formula  space group  case  functional  remark  highest-frequency Γ mode without LO–TO splitting [cm^-1]
Pb$_{5}$C$_{4}$Ge  I$\bar{4}$m2  ε$_{biax}$ = -0.5% in the (001) plane  PET-OMat-S (machine-learned potential)  without LO-TO splitting  494
Be$_{2}$SnSiP$_{4}$  I$\bar{4}$  -  PET-OMAD-S (machine-learned potential)  without LO-TO splitting  617
Rh$_{3}$Sn  Pm$\bar{3}$m  -  DFT-PBEsol  without LO-TO splitting  221
Sb$_{5}$AlN$_{3}$P$_{3}$  P3m1  -  DFT-PBEsol  doubtful: it relaxed to a cell whose proportions differ from the given one's by over 8%; without LO-TO splitting  603
Y2Co2In  Immm  -  DFT-HSE06  doubtful: the run may have ended in a false, metastable or unconverged electronic or spin state; without LO-TO splitting  168
HfNbTi$_{2}$C$_{4}$  P2/m  -  PET-OMat-S (machine-learned potential)  without LO-TO splitting  704
YLu$_{3}$S$_{8}$  P1  -  DFT-r2SCAN  without LO-TO splitting  522
PbTi$_{2}$O$_{5}$  C2  in the BaTi$_{2}$O$_{5}$ lattice  DFT-PBEsol  without LO-TO splitting  790
Sc4NbTe4  C2/m  on the lattice of Sc4SbTe4  PET-MAD-S 1.6 (machine-learned potential)  without LO-TO splitting  241
SrMgZnN$_{2}$  I4mm  -  DFT-PBEsol  without LO-TO splitting  728
CaMnCr4Se8  F-43m  -1% uniaxial strain along [111]  PET-OMat-S (machine-learned potential)  without LO-TO splitting  272
CdZn$_{4}$SSe$_{4}$  I$\bar{4}$m2  -  DFT-r2SCAN  without LO-TO splitting  296
Li$_{2}$ScO$_{2}$F  P$\bar{3}$m1  -  DFT-PBEsol  without LO-TO splitting  606
Nb2VMn3  P4/mmm  +1% biaxial strain in the (110) plane  MACE-MPA-0 (machine-learned potential)  without LO-TO splitting  271
RbKLiAs  P2$_{1}$/m  -  MACE-MPA-0 (machine-learned potential)  without LO-TO splitting  467
SrAcInO$_{4}$  I4mm  -  DFT-r2SCAN  without LO-TO splitting  687
MgZrGa$_{2}$  P4/mmm  -  PET-OMAD-S (machine-learned potential)  without LO-TO splitting  293
TaNbMo6  P4/mmm  -  PET-MAD-S 1.6 (machine-learned potential)  without LO-TO splitting  231
In$_{2}$PAs  R3m  ε$_{biax}$ = +3% in the (0001) plane  DFT-PBEsol  without LO-TO splitting  310
iron monoboride  Cmcm  shear strain of +6.75% between the [100] and [001] directions  DFT-PBEsol  without LO-TO splitting  773
MnP-type PtGe  Pnma  -1.5% biaxial strain in the (100) plane  DFT-r2SCAN  without LO-TO splitting  256
Y$_{3}$AsTe$_{2}$  P$\bar{3}$m1  -  DFT-HSE06  without LO-TO splitting  211
MgZn2SeTe2  Imm2  +6.75% shear strain between [100] and [010]  DFT-r2SCAN  without LO-TO splitting  272
Ag$_{3}$SeF$_{2}$  Immm  -  DFT-PBEsol  without LO-TO splitting  241